First-principles data

Calculations on the (010) surface of CaYO4 [Cm] (5.6 Å film) with HSE yield a computed band gap of 0.00 eV.
Calculations on the neutral chlorine vacancy (V$_{\mathrm{Cl}}$) (5-fold site) in monoclinic FrCuCl$_3$ [C2/c, No. 15] (30-atom cell, from the pure elements) with HSE (remark: doubtful: it includes the strain energy of another functional's geometry) yield a defect formation energy of 1.38 eV.
Calculations on the (110) surface of Mg4IrCu [P4/mmm] (9.1 Å film) with r2SCAN-L (remark: doubtful: it includes the strain energy of another functional's geometry) yield a surface formation energy of 1.21 J/m2.
Calculations on a (10$\bar{1}$1) thin film of Sr$_4$In$_2$Ga (about 14 Å thick (on the ordered crystal's own axes)) with GGA-PBEsol yield a work function of 2.88 eV.